Calculated properties

We ran DFT-HSE06 on the vacancy–S complex (V_In–S_P) in InP (charge 0, spin 1, about Cs symmetry, nucleus: P with 3 In at 2.55 to 2.56 Å, with the most spin, mean of 2 alike) (remark: the ground state is unsure; the isotropic part lacks core polarization) and found that its ³¹P principal hyperfine coupling constant (smallest in magnitude) is 8.29 MHz, its ³¹P hyperfine parameter A_yy (principal value of intermediate magnitude) is 9.80 MHz and its ³¹P HFC A_zz (principal value of largest magnitude) is 369 MHz.
When the reaction Ru(dmpd)2(g) + 11 O2(g) → Ru(s) + 8 CO2(g) + 6 CO(g) + 11 H2(g) (dmpd: 2,4-dimethylpentadienyl) is calculated with optB88-vdW//rev-vdW-DF2 (remark: this method missed its lab check, putting depositions too far uphill), the reaction energy without zero-point or thermal corrections is -35.65 eV, the reaction free energy ΔG(T = 200 °C, p_i = 1 bar for each gas) is -45.90 eV, the reaction free energy ΔG(T = 300 °C, p_i = 1 bar for each gas) is -47.60 eV and the reaction free energy ΔG(T = 400 °C, p_i = 1 bar for each gas) is -49.33 eV.